Computed values

(100) Pt$_2$CuZn surface [I4/mmm], 7.9 Å thick layer by HSE06 hybrid DFT → work function 4.90 eV
(100) K$_2$CdGeSe$_4$ surface [I$\bar{4}$], 11.3 Å thick layer by HSE06 hybrid DFT → ionization potential 5.95 eV
(100) Zn$_5$SeTe$_4$ surface [I$\bar{4}$m2], 6.4 Å thick layer by HSE06 hybrid DFT → mean distance to the nearest neighbour 2.559 Å, distance between the film's outermost nuclei 4.691 Å, shortest distance between two atoms 2.427 Å
K$_2$HfH$_6$ [P$\bar{6}$2m] by DFT (PBEsol) → lowest optical phonon at the zone centre (negative if imaginary) 85.21 cm⁻¹
Sn$_5$Ge$_4$Si$_7$ [Pm], Al-for-Ge substitution (site 2 of 4), 12.5% Al doping by HSE06 hybrid DFT → computed gap between filled and empty levels 0.000 eV
CaMg3Zn [P21/m] by r2SCAN meta-GGA → energy of formation -0.12 eV per atom
MgRh$_2$Si [Cmcm], neutral Si vacancy, 24 atoms per supercell, pure elements as reference by DFT (PBEsol) → defect formation energy 3.68 eV
Ba2CdTeO6 [Fm-3m], (110) surface, 11.8 Å film by HISS+SOC → ionization potential 7.34 eV